formula	space group	system	method	result
Si (elemental silicon)	-	substitutional N adjacent to substitutional N, charge 0, D3d symmetry, local vibrational mode: the 2nd highest of 2, shared by the defect's N and N, 2-fold degenerate	DFT-r2SCAN	mode kinetic energy fraction on one of the two defect N atoms 0.41; mode kinetic energy fraction on the second of the defect's two N atoms 0.38; fraction of the mode's kinetic energy on a Si atom 1.83 Å from the defect's N atom (largest fraction among 6 such atoms) 0.04; fraction of the mode's kinetic energy on a Si atom 1.83 Å from the defect's N atom (2nd largest fraction among 6 such atoms) 0.04; mode KE fraction on one Si at 1.83 Å from defect N (3rd highest of 6 values) 0.03; mode KE fraction on one Si at 1.83 Å from defect N (4th highest of 6 values) 0.03
HfZrO4 (hafnium zirconate)	#7	substitutional Si impurity at the Hf site adjacent to an interstitial H atom, polar orthorhombic phase, Hf and Zr in alternate (001) planes, charge -1, C1 symmetry, local vibrational mode: the 5th highest of 6, mainly a stretch of O-Si	DFT-r2SCAN	mode kinetic energy fraction on O at 1.66 Å from the defect Si atom (higher value of 2 such neighbors) 0.56; fraction of the mode's kinetic energy localized on the defect's Si atom 0.26; kinetic energy distribution (KED) fraction for the more weakly contributing of 2 O atoms located 1.66 Å from the defect Si 0.09